Calculated properties

Crystal & Symmetry & Theory & Result \\
\hline
ordered Nb$_{7}$W$_{0.5}$Mo$_{0.5}$ & Cmmm & r2SCAN meta-GGA & ⟨q$_{Bader}$⟩(Nb) 0.12 e; ⟨q$_{Bader}$⟩(W) -0.98 e; ⟨q$_{Bader}$⟩(Mo) -0.65 e \\
Pd5Ga2 & Pnma & r2SCAN meta-GGA & ⟨q$_{Bader}$⟩(Pd) -0.28 e; ⟨q$_{Bader}$⟩(Ga) 0.69 e \\
SrNiCr$_{2}$O$_{8}$ & R$\bar{3}$ & r²SCAN+U & ⟨q$_{Bader}$⟩(Sr) 1.71 e; ⟨q$_{Bader}$⟩(Ni) 1.46 e; ⟨q$_{Bader}$⟩(Cr) 2.17 e; ⟨q$_{Bader}$⟩(O) -0.94 e \\
Ce$_{2}$ThSi$_{6}$ & P6/mmm & r2SCAN meta-GGA & ⟨q$_{Bader}$⟩(Ce) 1.39 e; ⟨q$_{Bader}$⟩(Th) 1.64 e; ⟨q$_{Bader}$⟩(Si) -0.74 e \\
Y2O2S & P63/mmc & r2SCAN meta-GGA & ⟨q$_{Bader}$⟩(Y) 2.16 e; ⟨q$_{Bader}$⟩(O) -1.44 e; ⟨q$_{Bader}$⟩(S) -1.43 e \\
Au$_{2}$AgGa & P4/mmm & r2SCAN meta-GGA & ⟨q$_{Bader}$⟩(Au) -0.43 e; ⟨q$_{Bader}$⟩(Ag) 0.24 e; ⟨q$_{Bader}$⟩(Ga) 0.63 e \\
Sr$_{5}$Ga$_{2}$N$_{4}$ & Cmce & r2SCAN meta-GGA & ⟨q$_{Bader}$⟩(Sr) 1.38 e; ⟨q$_{Bader}$⟩(Ga) 0.39 e; ⟨q$_{Bader}$⟩(N) -1.84 e \\
A15 Mo$_{3}$Ga & - & r2SCAN meta-GGA & ⟨q$_{Bader}$⟩(Mo) 0.10 e; ⟨q$_{Bader}$⟩(Ga) -0.29 e \\
Mg$_{5}$Au$_{3}$Sn & P6$_{3}$/mcm & r2SCAN meta-GGA & ⟨q$_{Bader}$⟩(Mg) 1.56 e; ⟨q$_{Bader}$⟩(Au) -2.47 e; ⟨q$_{Bader}$⟩(Sn) -0.40 e \\
La$_{2}$Fe$_{2}$B$_{2}$C & C2/m & r2SCAN meta-GGA & ⟨q$_{Bader}$⟩(La) 1.50 e; ⟨q$_{Bader}$⟩(Fe) 0.13 e; ⟨q$_{Bader}$⟩(B) -0.93 e; ⟨q$_{Bader}$⟩(C) -1.41 e \\
NbPdPt & Cmcm & r2SCAN meta-GGA & ⟨q$_{Bader}$⟩(Nb) 1.36 e; ⟨q$_{Bader}$⟩(Pd) -0.43 e; ⟨q$_{Bader}$⟩(Pt) -0.93 e \\
Ag$_{3}$ReBr$_{2}$F$_{6}$ & C2/m & r2SCAN meta-GGA & ⟨q$_{Bader}$⟩(Ag) 0.63 e; ⟨q$_{Bader}$⟩(Re) 2.89 e; ⟨q$_{Bader}$⟩(Br) -0.43 e; ⟨q$_{Bader}$⟩(F) -0.65 e \\